Calculated properties

DFT (PBEsol) gives the band of the bend of OH bonded to Si (mixed with the Si-O stretch of OH bonded to Si; motion of the slab's own bonds; the lower in wavenumber of 2 such; 4 modes per cell) at the reacting site after the step O-H* + MoOCl4 → O-MoOCl3* + HCl on α-cristobalite SiO2(101) with 4.9 single silanols per nm² (1.6 nm² cell) (remark: not checked against measurements; the product may have lower forms) an infrared intensity per cell for polarization perpendicular to the surface of 110 km/mol.

DFT (PBEsol) predicts that a P monomer on Re(0001) (remark: the same calculation in r2SCAN+rVV10 missed its lab check on barriers) has an adatom migration barrier for hopping in the most favourable direction of 0.219 eV.

DFT (PBEsol) predicts that the band of the bend of OH bonded to Ga (mixed with the bend of OH bonded to Ga and Hf; the lower in wavenumber of 2 such; one mode per cell) at the reacting site after the step O-HfCl3* + H2O → O-HfCl2(OH)* + HCl (earlier: HfCl4 binds at O-H and loses Cl as HCl) on a-InGaZnO4 surface at a coverage of 6.9 OH/nm² (A_cell = 1.2 nm²) (remark: not checked against measurements; one small patch, and a learned potential made the glass; other bonds also changed, which the equation doesn't show; the product may have lower forms) has an infrared intensity per cell for polarization perpendicular to the surface of 2.4 km/mol.

r²SCAN+rVV10 predicts that the etch step (*Si)Si(OH)3 + H2O(g) → *SiH + Si(OH)4(g) (H2O breaking the last Si-Si back bond; once the site has reacted with 2 H2O) on Si(110) surface with each topmost Si atom bonded to one H atom (1.25 nm² slab model) (remark: its k-points omit Γ, so the gap may be too wide; may include the relief of strain in an etched pit) has a top of the slab's occupied states relative to vacuum at the end of the step, with any evolved gas removed of -5.35 eV and a lowest unoccupied energy level of the slab relative to vacuum after the reaction step and removal of any gaseous product of -3.23 eV.

r²SCAN+rVV10 predicts that monolayer GaSe-type AlTe on a polar monolayer of α-In2Se3-type In2S3 (1×1 on 1×1 cells, the polar layer strained to fit, the polar layer's dipole away from GaSe-type AlTe, which lies on its sixfold side) (remark: not checked against measurements; rough, as the gap is nearly or fully closed) has a valence band edge of GaSe-type AlTe relative to the vacuum below the polar layer of -4.590 eV and a conduction band edge of GaSe-type AlTe relative to the vacuum below the polar layer of -2.606 eV.

HSE06 on r²SCAN geometries gives an O atom (of a hydroxyl; neighbours Zn at 1.96 Å (which has 4 O), Zn at 2.06 Å (4 O), In at 2.22 Å (6 O); H at 0.984 Å; 0.98 Å from the defect) at interstitial H (charge +1; as a hydroxyl; nearest metals Zn at 2.4 Å, Zn at 2.4 Å, In at 2.7 Å, In at 2.9 Å and Ga at 3.0 Å) in amorphous In-Ga-Zn oxide (In:Ga:Zn = 3:1:1) (remark: such values missed their lab check; a learned potential made the glass) a ¹⁷O QCC (C_Q) of -4.91 MHz and an EFG asymmetry parameter η of 0.41.

B3LYP-D4/C-PCM predicts that the first transition state in the aqueous cleavage of the Si-N bond of Si(CH3)(NH2)2-NHSiH3 (a cluster model of SiCN) by F⁻ with NH4⁺ (3 further explicit waters, etchant at 1 mol/L, its parts already together, associative path; at this point: Si-F forms) has a Si–N distance to the leaving group of 1.716 Å, a magnitude of the imaginary frequency ν‡ of 114 cm^-1, a length of the forming Si–F bond of 2.269 Å and an entering group–reaction centre–leaving group angle of 77 °.

HSE06 (relaxed in HSE06) gives amorphous indium germanium oxide (In:Ge = 5:1 in atomic ratio) with interstitial hydrogen (S5 (155-atom structural model)) (remark: a learned potential made the glass; the activation energy is too high, to judge by measurements on In-Ga-Zn oxides) a macroscopic migration barrier, highest saddle on the easiest long-range path minus deepest-site energy, q = +1 of 1.13 eV.

rev-vdW-DF2 gives CHCCCC(ads) on RuAl(110) with Al/Ru termination a total net Bader charge summed over the adsorbate atoms of -2.30 e, a ΔΦ (after minus before adsorption) at one adsorbate per 1.01 nm² of -0.01 eV and a highest harmonic vibrational frequency of the adsorbate of 3035 cm^-1.

B3LYP-D4/C-PCM gives the first TS of aqueous Y-O scission in Y(OH)F(H2O)-OY(OH)2(H2O) (Y2O3 cluster model) by H2O2, its O-O bond preserved (3 further explicit waters, etchant at 1 mol/L, a path on which the metal first binds the new group; at this point: Y-O forms and H transfer) an entering group–reaction centre–leaving group angle of 72 °.

HSE06 (relaxed in HSE06) predicts that interstitial H in amorphous Sn-Zn oxide (Sn:Zn = 1:1) (mean over sites, Fermi level at the conduction band minimum, against ½H2) (remark: a learned potential made the glass; not checked against measurements; some of its traps are shallow in r2SCAN, and may ionise in a larger cell) has an energy required to form the defect in charge state -1 of 0.34 eV.

r2SCAN meta-GGA predicts that interstitial In (In_{i}) diffusion in niobium nitride (NbN) (P-6m2) has an indium Bader net charge in the minimum-energy state of 0.67 e, a magnetic moment of In in the lowest-energy state of 0 μB, a ground-state relaxation volume of 30.8 Å3, a shortest In-N distance in the lowest-energy state of 2.12 Å and a shortest In-Nb distance in the lowest-energy state of 2.31 Å.

HSE06 ΔSCF on r²SCAN geometries gives an O–Zr defect pair (O_{N}–Zr_{Al}) in aluminum nitride (AlN) (charge -2, atom: O with 3 Al at 1.79 to 1.98 Å, 1 Zr at 2.10 Å and 1 N at 2.30 Å, part of the defect) (remark: such values missed their lab check) a ΔEB(O 1s) relative to O_N (q = +1) of -4.28 eV.

optB88-vdW//rev-vdW-DF2 gives the reaction SiH2I2* → SiHI2* + H* on Si-terminated PtSi(011) (axes b < a < c) precovered with 10.1 F per nm² (1.58 nm² cell) (remark: the same calculation in rev-vdW-DF2 missed its lab check on clean surfaces' barriers; the layer has a lower arrangement that the search missed; the surface itself rearranges; counts from the reactant's rearranged layer; the top may be too high, as its layer is in a higher form than the reactant's; may include a further rebuilding of the surface; any barrier to entering the layer is left out) an apparent activation energy relative to the gas-phase reactant of -0.24 eV.

r2SCAN meta-GGA gives the non-polar Pbcn phase of HfO2 with 6.25% of the cations replaced by Y and 3.12% by W (σ = 0, single SQS configuration, Hf29Y2WO64) (remark: not checked against measurements) a total energy relative to the ferroelectric orthorhombic phase (Pca21) of 18.3 meV per formula unit.

HSE06 on r²SCAN+rVV10 geometries gives B-Gd co-doped wurtzite AlN with 4.17% B and 4.17% Gd on the cation sites (0 GPa, one Al44B2Gd2N48 quasirandom supercell, spatially uniform +P to −P switching through P6_3/mmc) (remark: not checked against measurements) an activation barrier for ferroelectric switching of 271.9 meV per formula unit.

HISS + transition-state theory with r²SCAN prefactors predicts that an O vacancy holding one H in amorphous In-Ga-Mg oxide (In:Ga:Mg = 1:1:1) (mean over sites) (remark: a learned potential made the glass; not checked against measurements) has a log10 of the jump rate in Hz at 100 °C, lowest-barrier H hop between metal neighbours, charge state +1 of -11.1, a log10 of the jump rate in Hz at 250 °C, lowest-barrier H hop between metal neighbours, charge state +1 of -4.1 and a log10 of the jump rate in Hz at 400 °C, lowest-barrier H hop between metal neighbours, charge state +1 of -0.1.

r²SCAN+rVV10 predicts that the etch reaction HfF4(s) + 2 Htfac(g) → HfF2(tfac)2(g) + 2 HF(g) (tfac = trifluoroacetylacetonate) of bulk HfF4 (C2/c) has an overall reaction energy per atom removed of 2.18 eV.

binary-encounter-Bethe (BEB) theory on G0W0 levels//ωB97X-D3(BJ) predicts that gaseous AlF3(PMe3) (name: trifluoro(trimethylphosphine)aluminium) (remark: not checked against measurements) has a ⟨σ_ion v⟩ for Maxwellian electrons at kT_e = 2 eV of 1.4e-16 m³/s, a ⟨σ_ion v⟩ for Maxwellian electrons at kT_e = 3 eV of 1.7e-15 m³/s, a ⟨σ_ion v⟩ for Maxwellian electrons at kT_e = 5 eV of 1.5e-14 m³/s and a ⟨σ_ion v⟩ for Maxwellian electrons at kT_e = 10 eV of 9.8e-14 m³/s.

DD-r²SCAN predicts that N on B's site in BN (F-43m) (net spin 1 μB at charge -1 and 0 μB at charge -2, in a metastable form at charge -1) (remark: such values missed their lab check) has a Franck–Condon shift dFC in charge state -1, from the geometry of charge state -2 of 0.77 eV, a Huang–Rhys S of the final charge state -1 after a vertical transition at the geometry of charge state -2 of 9.1, an effective vibrational energy ħΩ of the charge -1 state along the -1/-2 configuration coordinate of 76 meV, a Franck–Condon shift dFC in charge state -2, from the geometry of charge state -1 of 0.95 eV, a Huang–Rhys S of the final charge state -2 after a vertical transition at the geometry of charge state -1 of 10 and an effective vibrational energy ħΩ of the charge -2 state along the -1/-2 configuration coordinate of 85 meV.

r²SCAN+rVV10 predicts that the etch step (*Ge)GeH2Cl → *GeCl + GeH2(g) (GeH2 leaving) on Ge(111) surface with each topmost Ge atom bonded to one H atom (1.25 nm² slab model) (remark: the saddle covers only part of the step) has a Δμ⊥ per cell (initial surface → TS, outward positive) of -0.09 e Å and a Hirshfeld charge at the saddle point on the Cl atom taking part in the reaction of -0.06 e.

B3LYP-D4/C-PCM with 12 explicit outer waters predicts that [Te(C4H2O6)(OH)4]²⁻ in aqueous solution (octahedral, singlet, ligand bound by 2 alcohol O; ligand, in any protonation state: L-tartrate) has a mean Te–O bond length (alcohol O of the ligand) of 2.008 Å, a mean Te–O(hydroxo) distance of 1.961 Å, a number of H-bonds donated to outer-shell waters of 1 and a count of accepted hydrogen bonds from outer-sphere water of 9.

HSE06 hybrid DFT gives a Si-on-C antisite defect next to Si-site vanadium in 4H-silicon carbide (4H polytype, charge 0, spin 1/2, on the quasi-cubic site of C and the quasi-cubic site of Si, about C1 symmetry, nucleus: Si with 4 C at 1.86 to 1.94 Å, 2.68 Å from the atom with the most spin) (remark: the isotropic part lacks core polarization) a weakest principal silicon-29 hyperfine coupling of -23.4 MHz, a ²⁹Si A-tensor principal component of second-largest magnitude of -24.2 MHz and a ²⁹Si A-tensor eigenvalue of greatest magnitude of -26.5 MHz.

r²SCAN-D4//ωB97X-D3(BJ) predicts that the gas-phase ion-pair formation e⁻ + RhCp(vtms)(CO) → RhCp(vtms)⁻ (rearranged) + CO⁺ + e⁻ (vtms: vinyltrimethylsilane) (remark: not checked against measurements) has a thermodynamic threshold energy at 0 K of 14.83 eV.

r2SCAN meta-GGA predicts that an O atom (bonded to 3 Ga; 3.50 Å from the defect) at an O vacancy (charge +2; the missing O was bonded to 3 Ga; nearest metals Ga at 1.9 Å, Ga at 2.2 Å, Ga at 2.8 Å, Ga at 3.0 Å and Ga at 3.3 Å) in a-InGaO (In:Ga = 1:5) (remark: not checked against measurements; a learned potential made the glass; includes a lasting rearrangement of the glass; without the cell's charged background, about 0.2 eV higher per unit of positive charge; with the core hole its sign may differ) has an initial-state chemical shift of the O 1s binding energy from its mean in the defect-free film of 0.29 eV and a defect-induced initial-state shift in the O 1s binding energy of the same atom of -0.02 eV.

PBEsol ΔSCF on r²SCAN+rVV10 geometries predicts that a C atom (bonded to 3 H and O) of intact adsorbed OCH3 on bare Cu(111) (coverage 1.14 per nm²) has a C 1s binding energy (referenced to the Fermi level, calibrated to one measured line) of 285.73 eV.

r2SCAN meta-GGA predicts that one B atom captured by the Hf monovacancy in hafnium carbide (HfC) (Fm-3m) (remark: not checked against measurements; the lone vacancy reconstructs, with host C displaced off the lattice sites) has a log₁₀ cv for 50% B trapping at 100 °C (cv in vacancies per host atom) of -67.0, a log₁₀ cv for 50% B trapping at 400 °C (cv in vacancies per host atom) of -37.1 and a log₁₀ cv for 50% B trapping at 800 °C (cv in vacancies per host atom) of -23.2.

r²SCAN on r²SCAN+rVV10 geometries gives a surface Zn atom (bonded to 3 O, and to Cl of the adsorbate; 0.1 Å above the adsorbate-free surface's top heavy atom; one of 3 alike) beside reacted MoO2Cl2 (split into ClMoO2 (on O and Zn) and Cl (on Zn)) on clean wurtzite ZnO(10-10) (adsorbate coverage of 0.75 per nm²) (remark: other products may be lower) a ground-state Bader charge of Zn of 1.26 e, a Bader charge on core-ionised Zn, counting the hole's positive charge of 1.82 e and an initial-state ΔBE(Zn 2p3/2) range across like atoms (max − min) of 0.07 eV.

a collision-limit estimate on PBE0-D3(BJ) gives the gas-phase reaction LaCp2(NCO) → LaCp2 + NCO (remark: not checked against measurements) a log10 k∞ (s⁻¹), upper bound, 200 °C of -37.0, a log10 k∞ (s⁻¹), upper bound, 300 °C of -27.3 and a log10 k∞ (s⁻¹), upper bound, 400 °C of -20.5.

r²SCAN with HSE06 band edges gives Al-site Er in Al3N4Y (Cm) (alloy with ordered site occupancy, 2a crystallographic site with 4 adjacent nitrogen atoms, 1.96 Å away on average, μi set to the energy per atom of each pure element) (remark: the guest's 4f shell is frozen; not checked against measurements) a ΔHf (EF = E_VBM + Eg/2) of -0.41 eV and a most stable charge state with the Fermi level at midgap of 0.00 e.

DFT (PBEsol) predicts that diffusion of the pair of substitutional Mg and a vacancy on Ti sites along the (011) twin boundary in C54 TiSi2 (cell setting with a < b < c) (remark: not checked against measurements) has a diffusion barrier along [100] of 4.12 eV, a diffusion barrier along [01-1] of 2.94 eV, a minimum migration barrier over directions, relative to the bulk value of -1.07 eV and a migration barrier in the easiest direction minus the bulk's, plus the segregation energy of -2.19 eV.

DFT (PBEsol) predicts that TaN (P-6m2) (WC-type structure, in shear on (11-20) along [0001], other stresses relaxed) (remark: the same calculation in r2SCAN missed its lab check; in r2SCAN an instability sets in before the peak) has a τ_ideal (true shear stress, first peak) of 36.7 GPa.